DFT results

| Compound | System | Theory | Maximum C–H bond distance in the adsorbate [Å] | d(C–C) in the adsorbate [Å] | d(C–O) in the adsorbate [Å] | d(O–H) in the adsorbate [Å] |
|---|---|---|---|---|---|---|
| CH3CH2OH* on CH2CHCH2-precovered Ru(0001), 2.9 CH2CHCH2 nm⁻² | A = 1.02 nm² | rev-vdW-DF2 | 1.11 | 1.51 | 1.45 | 0.99 |